P213 PtAl(100) on P2/c InNbO4(11-1) was studied in r²SCAN+rVV10 (remark: this method failed a lab check: work of separation), where its ideal work of separation equals 1.38 J m-2.

Within DD-RSH-CAM with spin-orbit coupling, AlAsO4 (P6222) is found to have a calculated bandgap of 9.62 eV.